First-principles data

WC gives PbSnS₂(0 1 0) surface in C2/m, No. 12 (16.4 Å thick film) (remark: doubtful: the cells may differ in a second way, such as a distortion that only some of them made, so their differences needn't come from the stated change) an EA of 3.49 eV.

HISS predicts that the (100) surface of K3VO4 in I-42m (8.3 Å film) has an EA of 1.85 eV.

HISS gives tetragonal strontium cobalt tungstate(1 0 0) surface (5.5 Å thick film) (remark: not the ground state; doubtful: this k-mesh is coarse for a metal) an EA of 2.10 eV.

HISS gives copper germanium selenide(1 1 0) surface in Cmc2₁, No. 36 (11.7 Å thick film) an EA of 4.09 eV.

DFT-LDA gives the (11-20) surface of ZnAlPS in R3m (17.2 Å film) an EA of 4.15 eV.

r²SCAN gives KHfO₃(0 1 0) surface in C2/c, No. 15 (11.4 Å thick film) an EA of 1.94 eV.

HSEsol gives Li₂TeF₆(101̄1) surface in P3̄1m, No. 162 (9.6 Å thick film) an EA of 2.75 eV.

PBEsol+D3(BJ) predicts that Ga₅PAs₄(1 0 0) surface in Imm2, No. 44 (7.9 Å thick film) has an EA of 3.92 eV.

DFT-LDA predicts that Pb₅Se₂Te₃(1 0 0) surface in Immm, No. 71 (4.4 Å thick film) (remark: doubtful: the cells may differ in a second way, such as a distortion that only some of them made, so their differences needn't come from the stated change) has an EA of 3.83 eV.

DFT-LDA gives a sheet of BiSbSe2Te in R3m (2 layers) an EA of 5.07 eV.

r²SCAN gives potassium hexafluoroarsenate(0 0 1) surface in C2/m, No. 12 (12.6 Å thick film) an EA of 3.51 eV.

HSE06+D3 gives a sheet of ScSbSe3 in P21/m (1 layer) an EA of 4.40 eV.

DFT-LDA predicts that a nanosheet of lithium fluorosulfonate in C2/m, No. 12 (layer count 1) has an EA of 2.11 eV.

GGA-PBEsol gives MgHg₂Zn₂Se₅(1 0 0) surface in I4̄m2, No. 119 (8.3 Å thick film) an EA of 4.38 eV.

SCAN gives Sn₂Ge₃Se₂Te₃(112̄0) surface in R3m, No. 160 (6.3 Å thick film) an EA of 4.29 eV.

HSE gives SrScSb(1 0 0) surface in P4/nmm, No. 129 (4.5 Å thick film) an EA of 2.65 eV.

optB88-vdW predicts that ZnSiSb₂(1 1 0) surface in I4̄2d, No. 122 (10.7 Å thick film) has an EA of 4.46 eV.

r²SCAN predicts that the (101) surface of rutile SnO2 in P42/mnm (5.3 Å film) has an EA of 6.20 eV. When SnO2 (P42/mnm) is measured, the electron affinity is 4.8 eV.

r²SCAN gives PbClBr(0 0 1) surface in Pnma, No. 62 (13.7 Å thick film) an EA of 3.57 eV.

GGA-PBEsol predicts that MgY₂F₈(0 1 0) surface in C2/m, No. 12 (10.5 Å thick film) has an EA of 2.03 eV.

LDA+U gives a nanosheet of vanadium(V) oxide in P2₁/c, No. 14 (2 monolayers) an EA of 6.28 eV. Experimentally, V2O5 (Pmmn) has an electron affinity of 6.46 eV.

GGA-PBEsol predicts that the (100) surface of KLi2F3 in I4/mmm (7.5 Å film) has an EA of 0.99 eV.

DFT-LDA gives a (112̄0) slab of In₄NP₃ (thickness ≈ 10 Å) an EA of 4.83 eV.

HSE predicts that Fe substituting for Ga (next to 1 In, 1 S and 2 Se) in a sheet of InGa3Se3S (1 in 12) has an EA of 4.99 eV.